Calculated properties

## single ruthenium adatom on a bare InAs(110) surface
r2SCAN+rVV10 results
remark: functionals disagree on its spin
nearest-neighbor As distance at the saddle point of the minimum-barrier hop: 2.30 Å
height h at the TS of the most favorable hop, above the top atom of the clean surface: 1.61 Å
atoms-in-molecules (AIM) charge at the saddle point of the minimum-barrier hop: -0.02 e
Hirshfeld spin moment (absolute value) of the diffusing adatom at the top of the lowest hopping barrier: 1.82 Bohr magnetons